Computed values

[HSE] Sc6Ir5Pt (Cmmm, No. 65), neutral Sc vacancy (next to 7 Ir, 1 Pt and 6 Sc), supercell size: 36 atoms: electronic density of states near the Fermi level (within about 0.4 eV) = 0.252 states/eV per atom
[GGA-PBEsol] PdAgF4 (C2/c, No. 15): electronic density of states near the Fermi level (within about 0.4 eV) = 0.446 states/eV per atom
[GGA-PBEsol] Ru6Al5P (Immm, No. 71): electronic density of states near the Fermi level (within about 0.4 eV) = 0.576 states/eV per atom, G_Hill = 118.2 GPa, Young's modulus E in the Hill approximation = 302.8 GPa, Poisson's ratio from the Hill-averaged bulk and shear moduli = 0.281, polycrystalline longitudinal sound velocity = 6.845 km/s, S-wave velocity of the polycrystalline material = 3.777 km/s
[r²SCAN] bcc molybdenum, Ag substitutional, site fraction 1/32: electronic density of states near the Fermi level (within about 0.4 eV) = 0.617 states/eV per atom
[WC] manganese monoselenide (R-3m, No. 166), neutral Se vacancy (site 1 of 2), supercell size: 24 atoms (remark: not the ground state): electronic density of states near the Fermi level (within about 0.4 eV) = 0.778 states/eV per atom, spin polarisation in the vicinity of the Fermi level = -5.39 %, net spin magnetisation per cell = 46.15 μB, largest local spin magnetic moment μ_spin = 4.104 μB
[r²SCAN] NiAgIn4 (P4/mmm): electronic density of states near the Fermi level (within about 0.4 eV) = 0.388 states/eV per atom
[HSEsol] Sr2CaPt6PdB2 (C2/m): electronic density of states near the Fermi level (within about 0.4 eV) = 0.175 states/eV per atom
[GGA-PBEsol] Zr4PtSi (P4/mcc, No. 124): electronic density of states near the Fermi level (within about 0.4 eV) = 0.993 states/eV per atom
[GGA-PBEsol] Ta4Cr3 (P6/mmm), neutral Ta vacancy (15-fold site), 28-atom cell: electronic density of states near the Fermi level (within about 0.4 eV) = 0.991 states/eV per atom
[r²SCAN] In4Ga3AlSe8 (P-42m, No. 111), neutral In vacancy, supercell size: 32 atoms (remark: doubtful: a reported test of magnetic order or of stability may not show what is said of it): electronic density of states near the Fermi level (within about 0.4 eV) = 0.225 states/eV per atom
[HSE] Sc4IrAl3 (Pmmm, No. 47), neutral Sc-on-Al antisite (next to 6 Al and 8 Sc), supercell size: 32 atoms: electronic density of states near the Fermi level (within about 0.4 eV) = 0.405 states/eV per atom
[GGA-PBEsol] NbRh3 (Pm-3m), Pt substituting for Rh, 8.33% Pt: electronic density of states near the Fermi level (within about 0.4 eV) = 0.598 states/eV per atom
[SG4] La2CuAl3 (P63/mmc, No. 194), neutral Cu vacancy, supercell size: 36 atoms: electronic density of states near the Fermi level (within about 0.4 eV) = 0.591 states/eV per atom
[GGA-PBEsol] LiUN2 (I41/amd, No. 141), O substituting for N, site fraction 1/16: electronic density of states near the Fermi level (within about 0.4 eV) = 0.957 states/eV per atom, spin polarisation in the vicinity of the Fermi level = 69.42 %, net spin magnetisation per cell = 9 μB, largest local spin magnetic moment μ_spin = 0.956 μB
[r²SCAN+rVV10] ZrTi2NbN4 (P4mm, No. 99): electronic density of states near the Fermi level (within about 0.4 eV) = 0.417 states/eV per atom
[r²SCAN] MgSn3 (I4/mmm, No. 139), neutral Sn vacancy (site 2 of 2), supercell size: 32 atoms: electronic density of states near the Fermi level (within about 0.4 eV) = 0.483 states/eV per atom
[r²SCAN] Hf3Te (P1, No. 1), neutral Te vacancy, supercell size: 32 atoms: electronic density of states near the Fermi level (within about 0.4 eV) = 0.662 states/eV per atom
[r²SCAN+SOC] Ba3Sr3Ca8 (P-1, No. 2), neutral Sr vacancy (next to 4 Ba, 6 Ca and 2 Sr), supercell size: 28 atoms: electronic density of states near the Fermi level (within about 0.4 eV) = 1.283 states/eV per atom
[MS-PBEl] PtCu3Zn4 (Pmma, No. 51): electronic density of states near the Fermi level (within about 0.4 eV) = 0.291 states/eV per atom
[r²SCAN] WRh3 (P63/mmc, No. 194), Fe substituting for W, site fraction 1/6: electronic density of states near the Fermi level (within about 0.4 eV) = 0.701 states/eV per atom, spin polarisation in the vicinity of the Fermi level = 9.24 %, net spin magnetisation per cell = 5.077 μB, largest local spin magnetic moment μ_spin = 3.531 μB
[GGA-PBEsol] TiCu2Sb (P4/mmm, No. 123): electronic density of states near the Fermi level (within about 0.4 eV) = 0.479 states/eV per atom
[r²SCAN] RuCu3Al6 (P3m1, No. 156), Cd substituting for Al (site 1 of 6), site fraction 1/18: electronic density of states near the Fermi level (within about 0.4 eV) = 0.220 states/eV per atom
[HSE] BaIrIn2 (R3m), Zn substituting for In (site 2 of 2), 1 in 16: electronic density of states near the Fermi level (within about 0.4 eV) = 0.454 states/eV per atom
[GGA-PBEsol] CaCoMnGe2 (I-4m2, No. 119), neutral Ge-on-Mn antisite, supercell size: 25 atoms: electronic density of states near the Fermi level (within about 0.4 eV) = 0.654 states/eV per atom, spin polarisation in the vicinity of the Fermi level = -15.79 %, net spin magnetisation per cell = 9.621 μB, largest local spin magnetic moment μ_spin = 2.264 μB
[r²SCAN+D3(BJ)-ATM] MgLa2Zn3In4 (P-4m2, No. 115), neutral In vacancy (site 1 of 3), supercell size: 30 atoms: electronic density of states near the Fermi level (within about 0.4 eV) = 0.365 states/eV per atom
[TASK] CaTi2O4 (Cmcm, No. 63): electronic density of states near the Fermi level (within about 0.4 eV) = 0.397 states/eV per atom
[GGA-PBEsol] C40 niobium digermanide, Ti substituting for Nb, site fraction 1/9: electronic density of states near the Fermi level (within about 0.4 eV) = 0.352 states/eV per atom
[rev-vdW-DF2] CoAlSi (F-43m, No. 216), neutral Si vacancy, supercell size: 24 atoms: electronic density of states near the Fermi level (within about 0.4 eV) = 0.617 states/eV per atom
[HSE] Ge10Si5C (P1, No. 1), neutral Si vacancy (site 3 of 5), supercell size: 32 atoms: electronic density of states near the Fermi level (within about 0.4 eV) = 0.117 states/eV per atom
[r²SCAN+rVV10] Ti6IrPd (Pm-3, No. 200), Ag substituting for Ir, site fraction 1/4: electronic density of states near the Fermi level (within about 0.4 eV) = 1.242 states/eV per atom
[HSE] Ta3Nb5C4N4 (Cm, No. 8), O substituting for N (site 4 of 4), site fraction 1/12: electronic density of states near the Fermi level (within about 0.4 eV) = 0.302 states/eV per atom
[DFT-LDA] PdZn5 (Amm2): electronic density of states near the Fermi level (within about 0.4 eV) = 0.256 states/eV per atom